crystal, case, theory, remark, equilibrium defect charge for any Fermi-level position within the band gap of monolayer MoS2 [e]
O dangling bond (backed by one Hf) with added H near the interface of amorphous HfO2 on monolayer MoS2, distance from interface 1 into the amorphous HfO2: 2.0 Å, HSE06+D3(BJ), one site in one model; shallow levels aren't counted; a lower structure may be missing, 0.00